Compound; Theory; Spin moment of Cr [μB]
A15 Cr3Ir; vdW-DF3-opt2; 0.76